DFT results

Si(111):H with one H on every atop site, band of the scissor of CH2 bonded to C and N (mixed with the antisymmetric deformation of CH3 bonded to C; 2 modes per cell) at the reacting site after the step Si-H* + Hf(NEtMe)4 → Si-Hf(NEtMe)3* + HNEtMe, lateral cell size 1.2 nm²
functional: r²SCAN+rVV10
remark: not checked against measurements; this method's intensities are noisy on Si and Ge, and weak ones by twofold or more; the product may have lower forms
infrared intensity I_⊥ (per cell, field perpendicular to the surface plane): 1.3 km/mol

amorphous SiO₂ surface model (OH coverage = 4.1 nm⁻²), band of the antisymmetric Si-Cl stretch of Cl bonded to Si (mixed with the skeletal bend at Si bonded to C, two Cl and O; one mode per cell) at the reacting site after the step O-H* + Si(nPr)Cl3 → O-Si(nPr)Cl2* + HCl, lateral cell size 1.5 nm²
functional: DFT (PBEsol)
remark: not checked against measurements; one small patch, and a learned potential made the glass; the product may have lower forms; rough, from few k-points
total in-plane IR intensity per cell (both components added): 73 km/mol